{"formula": "amorphous InGaZnO4 quenched at 270 K/ps", "case": "In atom (neighbours O at 2.06, 2.08, 2.14, 2.19 and 2.23 Å; nearest metal Zn at 3.06 Å; 5.03 Å from the defect) at interstitial H (charge 0; as H on metal; nearest metals Zn at 1.7 Å, Zn at 1.7 Å, Zn at 2.6 Å, Zn at 2.7 Å and Zn at 3.0 Å)", "xc": "HSE06 on r2SCAN geometries", "remark": "a learned potential made the glass; this method's Ga and In couplings were 30 to 70% too small in two measured radicals; the isotropic part lacks core polarization; this form is never the stable one in HSE06", "isotropic ¹¹⁵In hyperfine coupling [MHz]": -17.7, "principal ¹¹⁵In hyperfine value (smallest in size) [MHz]": -16.9, "principal ¹¹⁵In hyperfine value (middle in size) [MHz]": -17.9, "principal ¹¹⁵In hyperfine value (largest in size) [MHz]": -18.2}